DFT results

With evGW@r²SCAN, we obtain for BaSr2S3 in P-3m1 a calculated widest gap near the Fermi level of 4.128 eV and a calculated gap between filled and empty levels of 4.128 eV.
With HSE06, we obtain for the point defect Pb_{Y} (site 2 of 3) in Y₃Sc₂InN₆ in Cm (1/6 substitution) a calculated widest gap near the Fermi level of 0.601 eV and a calculated gap between filled and empty levels of 0.000 eV.
With PBEsol, we obtain for the point defect Hg_{Ga} (site 2 of 2) in MnGa₂S₂Se₂ in P1 (1/10 substitution) a calculated widest gap near the Fermi level of 0.501 eV and a calculated gap between filled and empty levels of 0.000 eV.
Calculations on Sb substituting for Al in Al2O3 in Pbcn (1 in 16) with HSE12s yield a calculated widest gap near the Fermi level of 4.729 eV and a calculated gap between filled and empty levels of 4.729 eV. Experimentally, undoped Al2O3 (α, R-3c) has a band gap of 8.8 eV (direct).
With DD-r²SCANH, we obtain for Ba4PtO6 in R-3c a calculated widest gap near the Fermi level of 4.139 eV and a calculated gap between filled and empty levels of 4.139 eV.
With PBEsol, we obtain for the point defect Ta_{Hf} (site 1 of 2) in BaSr₂Hf₃O₉ in P4/mmm (1/6 substitution) a calculated widest gap near the Fermi level of 2.973 eV and a calculated gap between filled and empty levels of 0.000 eV.
With RS-DDH, we obtain for the point defect Sn_{Ti} in LiNbO3-type zinc metatitanate in R3c (1/8 substitution) a calculated widest gap near the Fermi level of 4.809 eV and a calculated gap between filled and empty levels of 4.809 eV. When undoped ZnTiO3 (R-3) is measured, the band gap is 3.06 eV.
With HSE06, we obtain for ordered In₀.₂₅Ga₀.₇₅P₀.₂₅As₀.₇₅ in Pmm2 a calculated widest gap near the Fermi level of 1.291 eV and a calculated gap between filled and empty levels of 1.291 eV.
With PBEsol, we obtain for Ag₅PO₄Te in P4/nmm a calculated widest gap near the Fermi level of 0.275 eV and a calculated gap between filled and empty levels of 0.275 eV.
With LAK, we obtain for La₂YScO₆ in Pm a calculated widest gap near the Fermi level of 4.296 eV and a calculated gap between filled and empty levels of 4.296 eV.
With HSE06, we obtain for Ca substituting for Sc in rock-salt ScN in Fm-3m (1 in 27) a calculated widest gap near the Fermi level of 0.958 eV and a calculated gap between filled and empty levels of 0.000 eV. In the lab, undoped ScN (Fm-3m) shows a band gap of 0.9 eV.
With PBEsol, we obtain for BaGa₂Se₄ in Cccm a calculated widest gap near the Fermi level of 1.755 eV and a calculated gap between filled and empty levels of 1.755 eV.
Calculations on the point defect Ru_{Bi} in bismuth oxyselenide (Bi₂O₂Se) in I4/mmm (6.25% Ru substitution) with DD-RSH-CAM yield a calculated widest gap near the Fermi level of 1.186 eV, a calculated gap between filled and empty levels of 1.186 eV, a net spin moment of the cell of 5 μB and a largest spin moment on one atom of 3.553 μB.
Calculations on ordered Ge₀.₇Si₀.₃ in Cm with PBEsol yield a calculated widest gap near the Fermi level of 0.427 eV and a calculated gap between filled and empty levels of 0.427 eV.
With r2SCAN, we obtain for Li substituting for Cu in chalcopyrite CuInS2 in I-42d (1 in 8) a calculated widest gap near the Fermi level of 0.507 eV and a calculated gap between filled and empty levels of 0.507 eV. As measured, undoped CuInS2 (chalcopyrite, I-42d) has a band gap of 1.5 eV.
Calculations on Si substituting for Al (site 4 of 4) in Ga4Al4P7As in R3m (1 in 12) with r2SCAN yield a calculated widest gap near the Fermi level of 1.174 eV and a calculated gap between filled and empty levels of 0.000 eV.